Simulation summary

Task: estimate the r2SCAN meta-GGA result for monoclinic Ni2 Sc8 Zn1 in C2/m.
Answer: resistivity times mean free path along worst axis 74.3 ×10⁻¹⁶ Ω m²

Task: estimate the r²SCAN+rVV10 result for monoclinic Sb1 Si2 Te3 Y6 in C2/m.
Answer: permittivity at 633 nm (ε1) 6.7 and permittivity at 633 nm (ε2) 11